Simulation summary

With ωB97M-V/SMD//B3LYP-D4, we obtain for the Si–N scission reaction between F⁻ and a water-solvated silicon nitride cluster (Si(NH₂)₃-NH₂) (6 added explicit waters, c(etchant) = 1 mol/L, along the associative path) (remark: this method missed its lab check; ωB97M-V's Si-N barriers are far below those from measured etch rates) a Gibbs energy barrier at 25 °C (largest rise from the reactants or any minimum reached first) of 44.3 kJ/mol, a log10 of the Eyring rate per bond in s⁻¹ (25 °C, 1 mol/L of etchant) of 5.0 and a log10 of the second-order Eyring rate constant per bond in L mol⁻¹ s⁻¹ (25 °C, dilute limit) of 5.0.

Calculations on the reaction dmap* + CH3CH2OH* → Hdmap* + CH3CH2O* on Ni(111) (Hdmap: 1-dimethylamino-2-propanol, dmap: 1-dimethylamino-2-propoxide) with RPBE//rev-vdW-DF2 (remark: the saddle has no imaginary mode on a rigid slab) yield an activation barrier from the separately adsorbed reactants of 0.51 eV.

Calculations on the removal of one surface atom as TiF4(g) on tetragonal SrTiO₃(001) surface with TiO₂ termination, bare to begin with, plus 7.4 adsorbed HF per nm² (simulation cell with a 1.21 nm² cross-section parallel to the surface) with rev-vdW-DF2//r2SCAN+rVV10 (remark: not checked against measurements; a rebuilt layer, which a real surface needn't reach; an upper bound) yield a removal energy (at the easiest site found, with any ligands taken from the surface) of 5.05 eV.

With r2SCAN on r2SCAN+rVV10 geometries, we obtain for reacted MoF6 (split into F5Mo (on O and Sn) and F (on Sn)) on bare rutile SnO2(110) (coverage 0.78 per nm²) (remark: other products may be lower) a shift of the vacuum level by the adsorbate (relative to the adsorbate-free surface) of 0.11 eV.